r²SCAN + T-matrix and Boltzmann transport gives iron substituting for gallium (Fe_{Ga}) in gallium nitride (GaN) (charge state 0, 5 unpaired spins, defect concentration 1e20 cm⁻³, isotropic average) (remark: this method missed its lab check; leaves out scattering by the defect's spin or reorientation) a κ_lat at room temperature with the defects modeled as pure mass disorder of 222 W/mK and a κ_lat at room temperature with the defect modeled as a pure force-constant perturbation of 218 W/mK.
PBEsol (partly with r²SCAN force constants) + T-matrix and Boltzmann transport gives Se on N's site in wurtzite AlN (space group P63mc) (charge +1, no free-carrier scattering, 1e20 defects/cm³, averaged over directions) (remark: the same calculation in r2SCAN missed its lab check on dopants that give free carriers; the defect's scattering is probably a little low) a κ_lat at room temperature with the defect modeled as a pure force-constant perturbation of 180 W/mK.